According to HSE06, interstitial Cu in Ge4SeS3 in P-1 (an ordered alloy) has a distance from the Cu atom to its nearest neighbour, S (charge +1) of 2.31 Å and a distance from the Cu atom to its nearest neighbour, S (charge -1) of 2.30 Å.